Simulation summary

Q: What does DFT (r2SCAN) give for SnMoTeO₈ (No. 156) (remark: doubtful: it includes the strain energy of another functional's geometry)?
A: The heat of formation is -1.49 eV atom⁻¹.

Task: estimate the DFT (r2SCAN) result for Pb5SnS4Se2 (C2/m) (+1.5% uniaxial strain along [010]).
Answer: m_h* (harmonic average over directions) 0.145 mₑ

Q: What does DFT (r2SCAN) give for Zn₂SbTaAs₄ (No. 25)?
A: The a-axis lattice constant is 4.102 Å, the b is 8.560 Å, the lattice parameter c is 5.754 Å, the ρ is 6.026 g cm⁻³ and the mean distance to the closest neighbouring atom is 2.490 Å.

Q: What does PBE+U give for BaSr₃VO₆ (No. 167)?
A: The net magnetization is 0.09 Bohr magnetons per atom.